Calculated properties

According to DFT-PBEsol, neutral hydrogen at an interstitial site in Zr₆ZnSb₂ (space group P31m) (supercell size: 27 atoms) has an electronic DOS in a window of about ±0.4 eV centered on the Fermi energy of 0.648 states/eV per atom.

At the DFT-r2SCAN level, a (11-20)-oriented wurtzite indium bismuthide surface (film 9.5 angstroms in thickness) shows a theoretical band gap of 0.6 eV.

At the DFT-r2SCAN level, Fr₂NaLiTe₂ (space group P-4m2) shows a theoretical band gap of 2.3 eV.

According to DFT (LDA), K₈Au₄P₂BiSb (space group Imm2) (remark: doubtful) has a direction-averaged hole mass mh (harmonic mean) of 1.031 m_0.

According to DFT (LDA), an ultrathin sheet of HBiSe₂O₆ (space group Cc) (3-layer slab) has a direction-averaged hole mass mh (harmonic mean) of 2.553 m_0.

According to AM05, Au₆AgIn₂Sb (space group Cm) has an electronic DOS in a window of about ±0.4 eV centered on the Fermi energy of 0.293 states/eV per atom.

At the DFT (LDA) level, VMoB₂ (space group Pmc2₁) shows an electronic DOS in a window of about ±0.4 eV centered on the Fermi energy of 0.482 states/eV per atom.

According to DFT-r2SCAN, substitutional bismuth on the tungsten site in Nb₄WC₂N₃ (space group P-6m2) (1/4 substitution) has a lattice parameter a of 3.003 Å, a c of 14.38 Å, an average distance from the impurity site to the 6 nearest atoms of 2.386 Å and a relative change in volume per atom of 2.482 %.